Computed values

| Compound | Case | Functional | Remark | Distance between the attacked and leaving S atoms [Å] | Distance between the attacked S and the O of the molecule [Å] | Separation of the migrating hydrogen from the molecule-derived oxygen [Å] | Interatomic distance between the departing S and the migrating H [Å] |
|---|---|---|---|---|---|---|---|
| GeS₂ (amorphous) | reaction S-S + CH3OH → S-OCH3 + H-S of one molecule with one S-S bond, at one 2.06 Å bond picked for a low transition state, with the attacked S bonded to 1 S and 1 Ge, and the leaving S to 1 S and 1 Ge at an angle of 100° to the bond, in the product | r²SCAN+rVV10 | a learned potential made the glass; other bonds change too | 3.15 | 1.68 | 5.12 | 1.35 |